Computed values

- trigonal Pt2Al3 (space group P-3m1), -1.6% biaxial strain parallel to (0001): optB86b-vdW cell volume per atom 16 Å^3/atom